r2SCAN meta-GGA predicts that ZrNb<sub>2</sub>B<sub>6</sub> (zirconium niobium boride) (P6/mmm) has a minimum B–B interatomic distance of 1.78 Å, a d<sub>NN</sub>(Nb–B) of 2.47 Å and a d<sub>NN</sub>(Zr–B) of 2.49 Å.
r2SCAN meta-GGA predicts that the Ca-Zn-Ga compound Ca<sub>5</sub>Zn<sub>2</sub>Ga (I4/mcm) has a minimum Zn–Zn interatomic distance of 2.41 Å, a d<sub>NN</sub>(Ca–Zn) of 3.11 Å and a d<sub>NN</sub>(Ca–Ga) of 3.24 Å.